DFT results

| Formula | Symmetry | Case | Method | NQCC of ¹¹⁵In [MHz] | Site spin magnetisation (Voronoi-cell integration) [electrons] |
|---|---|---|---|---|---|
| bixbyite In$_2$O$_3$ | Ia$\bar{3}$, no. 206 | N$_\text{O}$–N$_\text{O}$, charge +2, spin 1, about C2 symmetry, nucleus: In with 5 O at 2.13 to 2.17 Å and 1 N at 2.43 Å, 2.43 Å from the atom with the most spin, mean of 2 alike | r2SCAN on HSE06 geometries | 155 | 0.031 |